Computed values

Within LDA, Pb2GeTeSe2 in C2/m, #12 (remark: doubtful: it includes the strain energy of another functional's geometry) is found to have a mixing enthalpy with respect to Immm Pb2GeTe3 and Immm Pb2GeSe3 of 3.711 meV atom⁻¹.